{"formula": "monoclinic Mo3Ag2", "sg": "C2/m, no. 12", "case": "(100) surface, thickness t = 20.4 Å", "xc": "r²SCAN", "workfunction [eV]": 4.02}